First-principles data

[DFT (r2SCAN)] FeCo2Ge2 (space group Pmma) (remark: doubtful: it includes the strain energy of another functional's geometry): formation enthalpy = -0.06 eV per atom
[BEEF-vdW] Pt2Co4NiAl7 (space group Pm): formation enthalpy = -0.69 eV per atom
[GAM] Ti6Ni3AgAl2 (space group I4mm) (remark: doubtful: it includes the strain energy of another functional's geometry): formation enthalpy = -0.16 eV per atom
[DFT (LDA)] SrMg2Ir2 (space group I4/mmm) (remark: doubtful: it includes the strain energy of another functional's geometry): formation enthalpy = -0.17 eV per atom